Simulation summary

[r²SCAN+rVV10] NO adsorbed on Si(111), with one H on each top Si atom, coverage 0.87 per nm², intact (remark: at best metastable, as a reacted form is lower in r2SCAN+rVV10): deformation energy of the surface = 0.00 eV, E(adsorbate in adsorbed geometry) − E(relaxed free adsorbate) = 0.00 eV, adsorbate-slab interaction energy, excluding deformation energies = -0.09 eV, ΔE_c,nl on adsorption (nonlocal dispersion term) = -0.07 eV, change in zero-point vibrational energy on adsorption = 0.01 eV, largest harmonic wavenumber of the adsorbed species = 1938 cm^-1